Simulation summary

| formula | case | functional | remark | overall barrier height, largest energy difference between any state and a later, higher one, counting desorption [eV] |
|---|---|---|---|---|
| α-cristobalite SiO2(101) with 4.9 single silanols per nm² | reaction O-H* + V(NEtMe)4 → O-V(NEtMe)3* + HNEtMe (first ligand exchange), 1.63 nm² cell | RPBE//r²SCAN+rVV10 | r2SCAN+rVV10 missed its lab check on barriers; a barrierless path may exist; a higher saddle may lie on the way; other bonds change too; the saddle covers only a later part of the step | 0.76 |